compound & symmetry & system & functional & remark & result \\
\hline
W2AlC & P63/mmc & -0.75% biaxial strain in the (10-10) plane & r2SCAN+D3(BJ) & - & density of states within about 0.2 eV of the Fermi level 0.639 states/eV per atom; energy relative to the unstrained cell 1.850 meV/atom; mean in-plane stress, positive in tension -2.915 GPa \\
Te$_{2}$Se & P6$_{3}$mc, no. 186 & under uniaxial strain of +2% in the [1-100] direction & HSE06+D3 & - & calculated band gap 0.71 eV \\
Ca-Hf-Pt compound CaHfPt$_{2}$ & P4/mmm, no. 123 & lattice fixed to that of CaHfNi$_{2}$ & r2SCAN+rVV10 & - & calculated band gap 0.00 eV \\
Ti-Au-Zn compound Ti$_{4}$AuZn & P4/mmm, no. 123 & - & PET-OMat-S (machine-learned potential) & - & elastic constant C44 88.78 GPa; Poisson's ratio (Hill average) 0.298; longitudinal speed of sound in a polycrystal 4.968 km/s; transverse speed of sound in a polycrystal 2.664 km/s; elastic Debye temperature 346.2 K \\
Cd$_{2}$SbAsS$_{4}$Br$_{2}$ & Cm, no. 8 & - & r2SCAN+rVV10+SOC & - & hole mass (harmonic mean over directions) 1.072 m_e \\
magnesium lanthanum iridium germanide MgLaIrGe$_{2}$ & I-4m2, no. 119 & - & r2SCAN meta-GGA & - & volume 19.7 Å³/atom \\
La2GaZn2Ge & P-6m2 & - & PET-OMat-S (machine-learned potential) & - & formation energy -0.60 eV/atom \\
Sr4TeSI2 & P2/m & - & GGA-PBEsol & without LO-TO splitting & highest zone-center phonon frequency 219 cm-1 \\